Task: estimate the HSE06 (relaxed in HSE06) result for substitutional F at the O site in a-InGaZnO with In:Ga:Zn = 4:1:1 (original O-site coordination: 1 Ga + 3 In at 1.98, 2.11, 2.23 and 2.43 Å, respectively) (remark: a learned potential made the glass; not checked against measurements; one site in one model).
Answer: energy change on filling the oxygen vacancy from ½F₂ (charge +2 before and +1 after, Fermi level at the conduction band edge, negative if favourable) -4.26 eV

Task: estimate the HISS result for substitutional N at the O site in a-InGaZnO with In:Ga:Zn = 1:1:4 (averaged across sites) (remark: a learned potential made the glass; not checked against measurements, and a related check on crystals missed; the sites that gave a value needn't be typical).
Answer: energy change on filling the oxygen vacancy from ½N₂ (charge 0 before and -1 after, Fermi level at the conduction band edge, negative if favourable) -0.26 eV and energy change on filling the oxygen vacancy from ½N₂ (charge +2 before and -1 after, Fermi level at the conduction band edge, negative if favourable) -1.31 eV

Task: estimate the DD-PBE0 result for substitutional N at the O site in a-InGaZnO with In:Ga:Zn = 3:1:2 (averaged across sites) (remark: a learned potential made the glass; not checked against measurements, and a related check on crystals missed; the sites that gave a value needn't be typical).
Answer: energy change on filling the oxygen vacancy from ½N₂ (charge 0 before and -1 after, Fermi level at the conduction band edge, negative if favourable) 0.70 eV and energy change on filling the oxygen vacancy from ½N₂ (charge +2 before and -1 after, Fermi level at the conduction band edge, negative if favourable) 0.07 eV

Q: What does HSE06 hybrid DFT give for nitrogen substituting for oxygen in amorphous indium zinc oxide with In:Zn = 1:5 (O site, first shell in the undefected cell: 2 Zn at 2.00, 2.11 Å + 2 In at 2.15, 2.21 Å) (remark: a learned potential made the glass; not checked against measurements, and a related check on crystals missed; one site in one model)?
A: The energy change on filling the oxygen vacancy from ½N₂ (charge 0 before and -1 after, Fermi level at the conduction band edge, negative if favourable) is 1.15 eV and the energy change on filling the oxygen vacancy from ½N₂ (charge +2 before and -1 after, Fermi level at the conduction band edge, negative if favourable) is 1.54 eV.

Task: estimate the HSE06 hybrid DFT result for substitutional F at the O site in a-InGaZnO with In:Ga:Zn = 10:1:1 (at an O position whose bonds to In were 2.09, 2.15, 2.26 and 2.42 Å long before the defect was created) (remark: a learned potential made the glass; not checked against measurements; one site in one model).
Answer: energy change on filling the oxygen vacancy from ½F₂ (charge 0 before and +1 after, Fermi level at the conduction band edge, negative if favourable) -4.48 eV and energy change on filling the oxygen vacancy from ½F₂ (charge +2 before and +1 after, Fermi level at the conduction band edge, negative if favourable) -4.26 eV

Q: What does r2SCAN meta-GGA give for substitutional N at the O site in a-InGaZnO with In:Ga:Zn = 5:1:3 (original O-site coordination: 1 Zn + 3 In at 2.10, 2.10, 2.12 and 2.33 Å, respectively) (remark: a learned potential made the glass; not checked against measurements, and a related check on crystals missed; one site in one model)?
A: The energy change on filling the oxygen vacancy from ½N₂ (charge 0 before and -1 after, Fermi level at the conduction band edge, negative if favourable) is 0.81 eV and the energy change on filling the oxygen vacancy from ½N₂ (charge +2 before and -1 after, Fermi level at the conduction band edge, negative if favourable) is 1.82 eV.

Task: estimate the r2SCAN meta-GGA result for substitutional F at the O site in amorphous InGaZnO₄ quenched at 3 K/ps (3-fold O site, pre-defect bonds to Ga of 1.89/1.89/1.92 Å) (remark: a learned potential made the glass; not checked against measurements; one site in one model; includes a lasting rearrangement of the glass).
Answer: energy change on filling the oxygen vacancy from ½F₂ (charge 0 before and +1 after, Fermi level at the conduction band edge, negative if favourable) -5.02 eV and energy change on filling the oxygen vacancy from ½F₂ (charge +2 before and +1 after, Fermi level at the conduction band edge, negative if favourable) -3.10 eV

Task: estimate the HISS result for fluorine substituting for oxygen in amorphous In₂O₃ (at an O position whose bonds to In were 2.10, 2.18, 2.21 and 2.22 Å long before the defect was created) (remark: a learned potential made the glass; not checked against measurements; one site in one model).
Answer: energy change on filling the oxygen vacancy from ½F₂ (charge +2 before and +1 after, Fermi level at the conduction band edge, negative if favourable) -3.83 eV

Task: estimate the HSE06 hybrid DFT result for F on O's site in amorphous Ga-Zn oxide (Ga:Zn = 1:5) (mean over 3 sites with 1 Ga + 2 Zn around the replaced O) (remark: a learned potential made the glass; not checked against measurements).
Answer: energy change on filling the oxygen vacancy from ½F₂ (charge 0 before and +1 after, Fermi level at the conduction band edge, negative if favourable) -4.07 eV and energy change on filling the oxygen vacancy from ½F₂ (charge +2 before and +1 after, Fermi level at the conduction band edge, negative if favourable) -4.63 eV

Q: What does HSE06 hybrid DFT give for substitutional F at the O site in a-InGaZnO with In:Ga:Zn = 1:2:1 (O site originally coordinated by two Ga at 1.82 and 1.90 Å and one In at 2.20 Å) (remark: a learned potential made the glass; not checked against measurements; one site in one model)?
A: The energy change on filling the oxygen vacancy from ½F₂ (charge 0 before and +1 after, Fermi level at the conduction band edge, negative if favourable) is -4.30 eV and the energy change on filling the oxygen vacancy from ½F₂ (charge +2 before and +1 after, Fermi level at the conduction band edge, negative if favourable) is -4.29 eV.

Q: What does DD-PBE0 give for F on O's site in amorphous In-Ga-Zn oxide (In:Ga:Zn = 1:1:2) (at an O site originally bonded to Ga at 1.84 Å, Ga at 1.88 Å, Zn at 1.97 Å) (remark: a learned potential made the glass; not checked against measurements; one site in one model; includes a lasting rearrangement of the glass)?
A: The energy change on filling the oxygen vacancy from ½F₂ (charge 0 before and +1 after, Fermi level at the conduction band edge, negative if favourable) is -4.32 eV and the energy change on filling the oxygen vacancy from ½F₂ (charge +2 before and +1 after, Fermi level at the conduction band edge, negative if favourable) is -4.37 eV.

Task: estimate the HSE06 hybrid DFT result for chlorine substituting for oxygen in amorphous Ga₂O₃ (at an O position whose bonds to Ga were 1.86, 1.94, 2.05 and 2.08 Å long before the defect was created) (remark: a learned potential made the glass; not checked against measurements; one site in one model; includes a lasting rearrangement of the glass; a lower form of another sort isn't counted).
Answer: energy change on filling the oxygen vacancy from ½Cl₂ (charge 0 before and +1 after, Fermi level at the conduction band edge, negative if favourable) -0.45 eV and energy change on filling the oxygen vacancy from ½Cl₂ (charge +2 before and +1 after, Fermi level at the conduction band edge, negative if favourable) -1.66 eV

Q: What does HSE06 hybrid DFT give for F on O's site in amorphous In-Ga-Zn oxide (In:Ga:Zn = 1:4:1) (at an O site originally bonded to Ga at 1.83 Å, Ga at 1.87 Å, In at 2.25 Å) (remark: a learned potential made the glass; not checked against measurements; one site in one model)?
A: The energy change on filling the oxygen vacancy from ½F₂ (charge 0 before and +1 after, Fermi level at the conduction band edge, negative if favourable) is -4.24 eV and the energy change on filling the oxygen vacancy from ½F₂ (charge +2 before and +1 after, Fermi level at the conduction band edge, negative if favourable) is -5.09 eV.

Q: What does DD-PBE0 give for nitrogen substituting for oxygen in amorphous gallium zinc oxide with Ga:Zn = 5:1 (3-fold O site, pre-defect bonds to Ga of 1.83/1.86/1.93 Å) (remark: a learned potential made the glass; not checked against measurements, and a related check on crystals missed; one site in one model; includes a lasting rearrangement of the glass)?
A: The energy change on filling the oxygen vacancy from ½N₂ (charge 0 before and -1 after, Fermi level at the conduction band edge, negative if favourable) is -1.72 eV and the energy change on filling the oxygen vacancy from ½N₂ (charge +2 before and -1 after, Fermi level at the conduction band edge, negative if favourable) is -4.95 eV.

Task: estimate the HSE06 (relaxed in HSE06) result for F on O's site in amorphous In-Ga oxide (In:Ga = 1:2) (at an O site originally bonded to Ga at 1.78 Å, In at 2.05 Å, In at 2.12 Å) (remark: a learned potential made the glass; not checked against measurements; one site in one model).
Answer: energy change on filling the oxygen vacancy from ½F₂ (charge 0 before and +1 after, Fermi level at the conduction band edge, negative if favourable) -3.83 eV and energy change on filling the oxygen vacancy from ½F₂ (charge +2 before and +1 after, Fermi level at the conduction band edge, negative if favourable) -5.49 eV

Q: What does r2SCAN meta-GGA give for N on O's site in amorphous In-Ga oxide (In:Ga = 3:1) (at an O site originally bonded to Ga at 1.84 Å, Ga at 1.98 Å, In at 2.24 Å, In at 2.43 Å) (remark: a learned potential made the glass; not checked against measurements, and a related check on crystals missed; one site in one model)?
A: The energy change on filling the oxygen vacancy from ½N₂ (charge 0 before and -1 after, Fermi level at the conduction band edge, negative if favourable) is 0.51 eV and the energy change on filling the oxygen vacancy from ½N₂ (charge +2 before and -1 after, Fermi level at the conduction band edge, negative if favourable) is 1.75 eV.

Q: What does HSE06 (relaxed in HSE06) give for nitrogen substituting for oxygen in amorphous gallium zinc oxide with Ga:Zn = 2:1 (3-fold O site, pre-defect bonds to Ga of 1.89/1.93/1.96 Å) (remark: a learned potential made the glass; not checked against measurements, and a related check on crystals missed; one site in one model; includes a lasting rearrangement of the glass)?
A: The energy change on filling the oxygen vacancy from ½N₂ (charge 0 before and -1 after, Fermi level at the conduction band edge, negative if favourable) is -1.23 eV and the energy change on filling the oxygen vacancy from ½N₂ (charge +2 before and -1 after, Fermi level at the conduction band edge, negative if favourable) is -0.92 eV.

Task: estimate the DD-PBE0 result for N on O's site in amorphous In-Ga-Zn oxide (In:Ga:Zn = 3:1:1) (at an O site originally bonded to Ga at 2.00 Å, In at 2.19 Å, In at 2.32 Å, In at 2.34 Å) (remark: a learned potential made the glass; not checked against measurements, and a related check on crystals missed; one site in one model).
Answer: energy change on filling the oxygen vacancy from ½N₂ (charge 0 before and -1 after, Fermi level at the conduction band edge, negative if favourable) -0.47 eV and energy change on filling the oxygen vacancy from ½N₂ (charge +2 before and -1 after, Fermi level at the conduction band edge, negative if favourable) -0.38 eV

Q: What does HSE06 (relaxed in HSE06) give for substitutional F at the O site in a-InGaZnO with In:Ga:Zn = 2:1:1 (O site originally coordinated by two Ga at 1.83 and 1.88 Å and one In at 2.12 Å) (remark: a learned potential made the glass; not checked against measurements; one site in one model)?
A: The energy change on filling the oxygen vacancy from ½F₂ (charge 0 before and +1 after, Fermi level at the conduction band edge, negative if favourable) is -4.21 eV and the energy change on filling the oxygen vacancy from ½F₂ (charge +2 before and +1 after, Fermi level at the conduction band edge, negative if favourable) is -3.73 eV.

Task: estimate the HSE06 hybrid DFT result for nitrogen substituting for oxygen in amorphous indium zinc oxide with In:Zn = 1:3 (fourfold oxygen site, bonds of 2.08, 2.11 and 2.35 Å to In and 2.15 Å to Zn before defect formation) (remark: a learned potential made the glass; not checked against measurements, and a related check on crystals missed; one site in one model).
Answer: energy change on filling the oxygen vacancy from ½N₂ (charge 0 before and -1 after, Fermi level at the conduction band edge, negative if favourable) 1.46 eV and energy change on filling the oxygen vacancy from ½N₂ (charge +2 before and -1 after, Fermi level at the conduction band edge, negative if favourable) 1.96 eV

Task: estimate the DD-PBE0 result for N on O's site in amorphous In-Zn oxide (In:Zn = 1:1) (at an O site originally bonded to Zn at 1.97 Å, Zn at 1.98 Å, Zn at 2.02 Å, In at 2.21 Å) (remark: a learned potential made the glass; not checked against measurements, and a related check on crystals missed; one site in one model).
Answer: energy change on filling the oxygen vacancy from ½N₂ (charge 0 before and -1 after, Fermi level at the conduction band edge, negative if favourable) 0.10 eV and energy change on filling the oxygen vacancy from ½N₂ (charge +2 before and -1 after, Fermi level at the conduction band edge, negative if favourable) 0.44 eV

Task: estimate the HSE06 hybrid DFT result for substitutional F at the O site in a-InGaZnO with In:Ga:Zn = 2:1:2 (original O-site coordination: 1 Ga + 3 Zn at 1.90, 2.05, 2.05 and 2.05 Å, respectively) (remark: a learned potential made the glass; not checked against measurements; one site in one model).
Answer: energy change on filling the oxygen vacancy from ½F₂ (charge 0 before and +1 after, Fermi level at the conduction band edge, negative if favourable) -5.09 eV and energy change on filling the oxygen vacancy from ½F₂ (charge +2 before and +1 after, Fermi level at the conduction band edge, negative if favourable) -4.17 eV

Task: estimate the r2SCAN meta-GGA result for substitutional N at the O site in a-InGaZnO with In:Ga:Zn = 2:1:3 (four-coordinate oxygen site, bonds of 2.05, 2.28 and 2.29 Å to In and 2.16 Å to Zn before the defect is introduced) (remark: a learned potential made the glass; not checked against measurements, and a related check on crystals missed; one site in one model).
Answer: energy change on filling the oxygen vacancy from ½N₂ (charge 0 before and -1 after, Fermi level at the conduction band edge, negative if favourable) 1.27 eV and energy change on filling the oxygen vacancy from ½N₂ (charge +2 before and -1 after, Fermi level at the conduction band edge, negative if favourable) 2.23 eV

Task: estimate the r2SCAN meta-GGA result for nitrogen substituting for oxygen in amorphous gallium zinc oxide with Ga:Zn = 1:2 (oxygen position formerly bound to one gallium (1.82 Å) and two zinc atoms (1.92, 1.99 Å)) (remark: a learned potential made the glass; not checked against measurements, and a related check on crystals missed; one site in one model).
Answer: energy change on filling the oxygen vacancy from ½N₂ (charge 0 before and -1 after, Fermi level at the conduction band edge, negative if favourable) -0.13 eV and energy change on filling the oxygen vacancy from ½N₂ (charge +2 before and -1 after, Fermi level at the conduction band edge, negative if favourable) -0.87 eV